Calculated properties

formula	space group	case	theory	remark	lowest zone-centre optic mode frequency (negative when imaginary) [cm⁻¹]
GeS2 (germanium(IV) sulfide)	I-42d	-1.5% (001) biaxial strain	HISS	-	105.1
HgWO4 (mercury(II) tungstate)	I41/a	-	PET-OMat-S (machine-learned potential)	-	54.97
Cu2ScZr	P4mm	-	PBEsol	-	134.9
KLi4Nb2S8Tl	Pm	-	PET-MAD-S 1.6 (machine-learned potential)	-	11.72
CdS7Zn6	R3m	+5.4% [11-20]/[0001] shear strain	HSE06	-	31.05
BCaMg2N3	P63/mmc	-1.5% (0001) biaxial strain	MACE-MPA-0 (machine-learned potential)	-	61.90
Cd2Ru	P4/mmm	lattice parameters set to RuIn2 values	MACE-MPA-0 (machine-learned potential)	-	82.26
SiSe2	Ibam	at 4 GPa	SevenNet-l3i5+D3(BJ) (machine-learned potential)	doubtful: it relaxed to a cell whose proportions differ from the given one's by over 8%	71.47